Formula	Space group	Case	Functional	Remark	Result
wurtzite AlN	P63mc, no. 186	substitutional calcium on the aluminum site next to substitutional boron on the aluminum site, charge +1, spin 1, about C1 symmetry, nucleus: Al with 4 N at 1.86 to 1.91 Å, 4.52 Å from the atom with the most spin	PBEsol on HSE06 geometries	the isotropic part lacks core polarization	isotropic ²⁷Al HFCC -9.99 MHz; ²⁷Al dipolar hyperfine coupling b (A_∥ = a_iso + 2b) 0.29 MHz
the reaction MoO2NBr* → MoO2Br* + N* on Mo/N-terminated β-Mo2N(001)	-	-	r2SCAN+rVV10//rev-vdW-DF2	the same calculation in rev-vdW-DF2 missed its lab check	activation energy (E_a) relative to the adsorbed reactant state 0.99 eV
oxygen vacancy close to the Si(001)–SiO2 interface in structural model 3	-	5.7 Å into the amorphous SiO2 from interface 1, total charge 0, reaction: Si-Si + a free H atom → Si• + H-Si, or a bridge of H	RPBE	one path at one site in one model; not checked against measurements	E_TS vs. neutral site + free H atom 0.14 eV; final-state energy referenced to the neutral site and a free hydrogen atom -1.12 eV
splitting of surface-bound SiH3CH3 into adsorbed SiH2CH3 and one hydrogen adatom on the silicon-terminated (112) face of tetragonal WSi2 precovered with 8.0 chlorine atoms per square nanometer	-	1.24 nm² cell	rev-vdW-DF2	this method missed its lab check on clean surfaces' barriers; the surface itself rearranges; the layer rearranges into a lower form than its reference; the layer has a lower arrangement that the search missed; counts from the reactant's rearranged layer; the top may be too high, as its layer is in a higher form than the reactant's; may include a further rebuilding of the surface	activation energy (E_a) relative to the adsorbed reactant state 1.82 eV
reaction Ti(CH3)Cl3* → TiCl3* + CH3* on Al-terminated Al3Ti(110) precovered with 7.1 CH3 per nm²	-	1.4 nm² cell	harmonic transition-state theory on RPBE//rev-vdW-DF2	an adsorbed state may be short-lived; the layer has a lower arrangement that the search missed; the saddle has no imaginary mode on a rigid slab; the program warned about an electronic state; the search may have missed a lower arrangement of the layer; the layer is metastable; a lower path may have been missed; may be too fast, as any rise to the separated fragments isn't counted; the reactant is unbound in this method, so this means little	base-10 logarithm of the forward reaction rate constant in s⁻¹ at 200 °C -10.1; base-10 logarithm of the forward reaction rate constant in s⁻¹ at 300 °C -6.2; base-10 logarithm of the forward reaction rate constant in s⁻¹ at 400 °C -3.5
pseudomorphic Si0.5Ge0.5 on Si(001)	-	Ge atom (bonded to 2 Ge at 2.46 Å and 1 Si at 2.46 Å; 2.1 Å from the defect's centre; 4.7 Å into the Si0.5Ge0.5 from the interface) at a Si vacancy (charge -2; 3.5 Å into the Si0.5Ge0.5 from the interface) in a stack	PBEsol ΔSCF on HSE06 geometries	atoms' shifts narrowly missed their lab check; one small model of the interface	Ge 2p BE shift vs. the same atom without the defect -0.84 eV; Ge 2p chemical shift due to initial-state effects, relative to the same atom in the defect-free system -0.76 eV; ΔE_B^final(Ge 2p), screening term only, vs. the same atom without the defect -0.08 eV
sapphire (Al2O3)	-	substitutional copper on the aluminum site, net spin 1 μB at charge -1 and 0 μB at charge -2	DFT-r2SCAN	-	ΔQ (-1/-2) 3.97 amu^½ Å; largest shift in atomic position between the relaxed -1 and -2 charge states 0.46 Å
amorphous 5:1:6 indium-gallium-zinc oxide	-	In atom (bonded to 4 O; to 5 O without the defect; 2.41 Å from the defect) at an O vacancy holding one H (charge +1; as H on metal; the missing O was bonded to 3 In and 1 Zn; nearest metals Zn at 2.0 Å, In at 2.3 Å, In at 2.4 Å, In at 2.8 Å and In at 2.8 Å)	LAK on r2SCAN geometries	such values missed their lab check, which had only other elements; a learned potential made the glass	C_Q (e²qQ/h) of ¹¹⁵In 276 MHz